{"compound": "adsorbed MoOCl4 on amorphous Al2O3 at an OH coverage of 7.2 groups per nm²", "system": "non-dissociative adsorption, θ = 0.90 nm⁻²", "method": "r²SCAN+rVV10", "remark": "one small patch, and a learned potential made the glass; the surface is metastable, as it has a lower form", "surface distortion energy [eV]": 0.24, "E_def(adsorbate) [eV]": 0.35, "E_int between the deformed adsorbate and surface [eV]": -2.19, "adsorption energy contribution from nonlocal vdW correlation [eV]": -0.46, "zero-point energy change upon adsorption (ΔZPE) [eV]": 0.01, "largest harmonic wavenumber of the adsorbed species [cm⁻¹]": 1030}